Simulation summary

[RPBE on r²SCAN geometries] Bi-for-Pd substitution in amorphous Pd78Cu6Si16, site average (remark: not checked against measurements; a learned potential made the glass): substitutional formation energy referenced to bulk Bi and bulk Pd = 0.47 eV